{"formula": "Al2 Cd1 Cs1 Ga3 Se9 Te3 Zn3(010) surface", "sg": "P1", "xc": "r²SCAN+rVV10", "remark": "may be polar", "E_surf [J/m^2]": 0.72}
{"formula": "Ga5 In3 N2 O9", "sg": "P3m1", "xc": "the study of doping limits (r²SCAN, against HSE06's band edges)", "p-type doping limit above the VBM [eV]": 2.53, "upper limit of the Fermi level under n-type doping, measured down from the CBM [eV]": -0.89}